DFT results

Compound; Symmetry; Case; expt.; Theory; Remark; Result
(11-20)-oriented h-BN-type MgO surface; -; 7.0 Å thick film; -; PBEsol; -; "mean NN distance 1.983 angstrom; film thickness t from the outermost nuclear positions 5.246 angstrom; minimum nearest-neighbour distance 1.971 angstrom"
AlLi2BS4; No. 82; -; -; PBEsol; -; "hole conductivity effective mass (directional harmonic mean) 0.562 m0; highest Γ-point phonon frequency of the simulation cell 654.1 cm-1"
w-BN; P63mc; (10-10) surface, 4.4 Å film; bulk BN (phase not stated): band gap 6.4 eV (300 K, indirect); HSE06; -; theoretical band-gap energy 5.5 eV
Ga3PAs2; No. 156; Ge_P defect (site 1 of 2), 1 in every 6 substituted; -; PBEsol+D3(BJ); doubtful; "total spin moment per cell 0.159 μ_B; maximum local spin moment 0.009 μ_B"
MoO3-II; -; isolated sheet, 2-layer; -; vdW-DF-cx; -; hole conductivity effective mass (directional harmonic mean) 1.190 m0
BiSbSTe2; -; neutral Sb_Te defect (next to 2 Bi and 1 Sb) in a sheet, 20-atom supercell; -; optB86b-vdW; doubtful; work function Φ 5.4 eV
Mn6Ni16P7; Fm-3m; S substituting for P (site 1 of 2), 1 in 7; -; PBEsol; -; substitutional energy 0.9 eV
(110)-oriented body-centered tetragonal Sn surface; No. 139; 15.1 Å thick film; Sn (I41/amd): mean surface energy 0.69 J/m²; PET-MAD-S 1.6 (machine-learned potential); -; γ_surf 0.4 J/m^2
(100)-oriented PdIrGe surface; No. 129; 7.7 Å thick film; -; RPBE; -; average DOS within approximately ±0.2 eV of the Fermi level 0.675 states/eV per atom
(110)-oriented zincblende AlP surface; -; 7.8 Å thick film; -; HSE06@PBE; -; IP 6.2 eV
3R-WS2; R3m; sheet, 3 layers; -; LDA; doubtful; electron band mass 0.30 m0
La2C2IBr; No. 8; -; -; PBE+D3(BJ); -; avg. interlayer spacing 10.32 angstrom
TaWSe4; P-6m2; neutral W-on-Se antisite (next to 3 W), 24-atom cell, from the pure elements; -; PET-MAD-S 1.6 (machine-learned potential); doubtful: it includes the strain energy of another functional's geometry; defect formation energy 4.9 eV
As4P3Br3; -; neutral V_As defect (next to 4 P) in a sheet, 30-site supercell, all Δμ = 0 relative to the elemental phases; -; LDA; doubtful: it includes the strain energy of another functional's geometry; defect formation energy 1.0 eV
Al6GaP7; No. 8; neutral V_Al defect (site 5 of 6), 42-site supercell, all Δμ = 0 relative to the elemental phases; -; PBEsol; doubtful; defect formation energy 5.1 eV
SnCoRu2; No. 225; neutral Sn_Co defect, 32-atom supercell; -; PBEsol; -; "mean outward NN displacement Δr around the defect 0.027 angstrom; largest displacement of a host atom 0.048 angstrom"